Calculated properties

According to GAM, a neutral P vacancy in Y2PTe in R-3m (28-atom cell, from the pure elements) (remark: doubtful: it includes the strain energy of another functional's geometry) has a formation energy of 2.94 eV.
According to LDA, the Tl3ClBr2 (010) surface in Immm (slab thickness = 13.0 Å) has a calculated smallest direct gap of 2.635 eV.